Task: estimate the r2SCAN+D3(BJ) result for rhombohedral Bi2Se3 (R-3m) (+1% uniaxial strain along [11-20]).
Answer: strain energy E_s 0.575 meV atom⁻¹ and uniaxial stress (tension positive) 0.643 GPa

Q: What does PET-OMat-S (machine-learned potential) give for AlBN2 (P3m1) (+1.5% biaxial strain in the (0001) plane)?
A: The strain energy E_s is 5.914 meV atom⁻¹ and the direction-averaged in-plane stress σ_ip (positive for tension) is 7.367 GPa.

Q: What does DFT (r2SCAN) give for rhombohedral Bi (R-3m) (-1.5% uniaxial strain along [11-20])?
A: The strain energy E_s is 1.154 meV atom⁻¹ and the uniaxial stress (tension positive) is -0.685 GPa.

Task: estimate the DFT (PBEsol) result for trirutile-type Bi2MgO6 (+2% biaxial strain in the (001) plane).
Answer: strain energy E_s 5.820 meV atom⁻¹ and direction-averaged in-plane stress σ_ip (positive for tension) 3.873 GPa

Task: estimate the DFT (r2SCAN) result for BaSrTi2O6 (P4mm) (+0.8% biaxial strain in the (001) plane).
Answer: strain energy E_s 1.481 meV atom⁻¹ and direction-averaged in-plane stress σ_ip (positive for tension) 2.580 GPa

Task: estimate the PET-OMat-S (machine-learned potential) result for Nb2WCo4Ag (Pmmm) (+3% uniaxial strain along [100], other dimensions held).
Answer: strain energy E_s 8.986 meV atom⁻¹ and uniaxial stress (tension positive) 6.718 GPa

Q: What does DFT (r2SCAN) give for Ga7As6Sb (R3m) (+1% biaxial strain in the (0001) plane)?
A: The strain energy E_s is 2.152 meV atom⁻¹ and the direction-averaged in-plane stress σ_ip (positive for tension) is 1.533 GPa.

Task: estimate the PET-MAD-S 1.6 (machine-learned potential) result for TcKCl6 (R-3m) (+2.25% shear strain between [1-100] and [11-20]).
Answer: strain energy E_s 0.182 meV atom⁻¹ and shearing stress 0.070 GPa

Task: estimate the DFT (PBEsol) result for Ir3Ba2O8 (C2/m) (+1.2% biaxial strain in the (001) plane).
Answer: strain energy E_s 1.874 meV atom⁻¹ and direction-averaged in-plane stress σ_ip (positive for tension) 1.875 GPa

Q: What does PET-OMat-S (machine-learned potential) give for AgPt (R-3m) (+1% biaxial strain in the (0001) plane, other dimensions held)?
A: The strain energy E_s is 3.591 meV atom⁻¹ and the direction-averaged in-plane stress σ_ip (positive for tension) is 3.400 GPa.

Task: estimate the CHGNet 0.3.0 (machine-learned potential) result for BaRu2SiP (I4mm) (-2% uniaxial strain along [001]).
Answer: strain energy E_s 0.962 meV atom⁻¹ and uniaxial stress (tension positive) -0.678 GPa

Q: What does SOGGA give for Cu2InGa4 (C2/m) (+3% biaxial strain in the (100) plane) (remark: doubtful)?
A: The strain energy E_s is 7.038 meV atom⁻¹.

Q: What does DFT (r2SCAN) give for YScN2 (C2) (+2% biaxial strain in the (010) plane, other dimensions held)?
A: The strain energy E_s is 14.04 meV atom⁻¹ and the direction-averaged in-plane stress σ_ip (positive for tension) is 8.533 GPa.

Q: What does DFT (r2SCAN) give for tetragonal perovskite NbKO3 (+2% biaxial strain in the (110) plane, other dimensions held)?
A: The strain energy E_s is 8.725 meV atom⁻¹ and the direction-averaged in-plane stress σ_ip (positive for tension) is 5.512 GPa.

Q: What does PET-MAD-S 1.6 (machine-learned potential) give for CuTiB (P-3m1) (-1.5% biaxial strain in the (0001) plane)?
A: The strain energy E_s is 4.802 meV atom⁻¹ and the direction-averaged in-plane stress σ_ip (positive for tension) is -4.592 GPa.

Q: What does PET-MAD-S 1.6 (machine-learned potential) give for Sr2CdGeN (P21/m) (-2% biaxial strain in the (001) plane)?
A: The strain energy E_s is 6.131 meV atom⁻¹ and the direction-averaged in-plane stress σ_ip (positive for tension) is -2.056 GPa.

Task: estimate the MACE-MPA-0+D3(BJ) (machine-learned potential) result for Os2Sb2TeS (P-1) (-3.6% uniaxial strain along [010]).
Answer: strain energy E_s 16.85 meV atom⁻¹ and uniaxial stress (tension positive) -7.424 GPa

Q: What does SevenNet-0 (machine-learned potential) give for HfFe2Al (Fm-3m) (+2% uniaxial strain along [110])?
A: The strain energy E_s is 2.691 meV atom⁻¹ and the uniaxial stress (tension positive) is 3.053 GPa.

Task: estimate the hybrid DFT (HSE06) result for phi-In2Ag (I4/mcm) (-0.75% uniaxial strain along [001]) (remark: doubtful: the k-mesh, or the interpolation on it, may be too coarse).
Answer: strain energy E_s 0.060 meV atom⁻¹ and uniaxial stress (tension positive) -0.355 GPa

Q: What does SevenNet-l3i5 (machine-learned potential) give for Cu3Ti2 (P4/nmm) (+2.25% shear strain between [100] and [001])?
A: The strain energy E_s is 1.231 meV atom⁻¹ and the shearing stress is 1.266 GPa.

Task: estimate the PET-MAD-S 1.6 (machine-learned potential) result for Ti6O (P-31m) (-1.2% biaxial strain in the (11-20) plane).
Answer: strain energy E_s 2.954 meV atom⁻¹ and direction-averaged in-plane stress σ_ip (positive for tension) -2.562 GPa

Task: estimate the MACE-MPA-0 (machine-learned potential) result for MgCu2SiSe4 (Pmn21) (+3% biaxial strain in the (010) plane).
Answer: strain energy E_s 10.28 meV atom⁻¹ and direction-averaged in-plane stress σ_ip (positive for tension) 2.431 GPa

Q: What does BEEF-vdW give for Mo2W2S5Te3 (P3m1) (-1.6% uniaxial strain along [11-20])?
A: The strain energy E_s is 3.082 meV atom⁻¹ and the uniaxial stress (tension positive) is -2.789 GPa.

Task: estimate the CHGNet 0.3.0 (machine-learned potential) result for HfTi2Cu4Si4 (Imm2) (-1% biaxial strain in the (010) plane).
Answer: strain energy E_s 1.728 meV atom⁻¹ and direction-averaged in-plane stress σ_ip (positive for tension) -1.968 GPa